## Ta3Pt in Pm-3n, neutral O interstitial, 32-atom cell, Ta-rich
optPBE-vdW results
remark: doubtful: it includes the strain energy of another functional's geometry
formation energy: -2.19 eV

## NbSi in P2$_{1}$3, no. 198, neutral silicon vacancy, in the silicon-rich limit, using a cell of 32 atoms
DFT (LDA) results
remark: doubtful: it includes the strain energy of another functional's geometry
formation energy: 3.43 eV